{"compound": "Ca2CuZn6", "space_group": "P-3m1", "method": "r2SCAN", "hyperbolic spectral bandwidth Δ(ħω) [eV]": 0.00, "average interband contribution to Im(ε) in the 800–2500 nm range": 57}
{"compound": "Zr2Co2Ga", "space_group": "Immm", "method": "r2SCAN", "hyperbolic spectral bandwidth Δ(ħω) [eV]": 0.00, "average interband contribution to Im(ε) in the 800–2500 nm range": 39}
{"compound": "LaRh3Sn2", "space_group": "Imma", "method": "r2SCAN", "hyperbolic spectral bandwidth Δ(ħω) [eV]": 0.00, "average interband contribution to Im(ε) in the 800–2500 nm range": 42}
{"compound": "LaAg2Al4", "space_group": "Cmmm", "method": "r2SCAN", "hyperbolic spectral bandwidth Δ(ħω) [eV]": 0.00, "average interband contribution to Im(ε) in the 800–2500 nm range": 46}